| Formula | Space group | System | Theory | Mean outward relaxation of the nearest neighbours around the defect [angstrom] | Maximum atomic displacement in the host lattice [angstrom] |
|---|---|---|---|---|---|
| Y2Pt4CuGe3 | P-4m2 | neutral Pt monovacancy (site 2 of 3), 30 atoms/cell | r²SCAN | -0.204 | 0.210 |
| Sr10Si10O | C2/m | neutral Si monovacancy (6-fold site), 42 atoms/cell | r²SCAN | -0.037 | 0.165 |
| Y2ScAlN4 | I-4 | neutral Sc-on-Al antisite, 40 atoms/cell | r²SCAN | 0.153 | 0.159 |
| Pd4Sn | Fdd2 | neutral Pd monovacancy (12-fold site), 30 atoms/cell | r²SCAN | -0.045 | 0.378 |
| SrIrRh2Ga4 | R-3m | neutral Sr vacancy, 32-atom cell | r²SCAN | -0.106 | 0.128 |
| Ag2CdGeTe4 | I-4 | neutral Ge-on-Cd antisite, 32-atom cell | r²SCAN | 0.009 | 0.360 |
| Nb3MoN4 | P-6m2 | neutral Nb monovacancy (site 1 of 2), 32 atoms/cell | r²SCAN | 0.044 | 0.079 |
| Ca2Pt3AlGe4 | P-4m2 | neutral Pt monovacancy (5-fold site), 30 atoms/cell | r²SCAN | -0.124 | 0.207 |
| La5Ru2Zn | Fmmm | neutral Zn monovacancy, 32 atoms/cell | r²SCAN | 0.054 | 0.205 |
| Ti12ZnGa3 | P4/mmm | neutral Ti monovacancy (site 2 of 5), 32 atoms/cell | r²SCAN | -0.057 | 0.158 |
| Ga7PAs6 | R3m | neutral Ga-on-As antisite (site 6 of 6), 42 atoms/cell | r²SCAN | -0.004 | 0.063 |
| CaNb2Ir2 | I4/mmm | neutral Ca-on-Ir antisite, 25 atoms/cell | r²SCAN | 0.131 | 0.514 |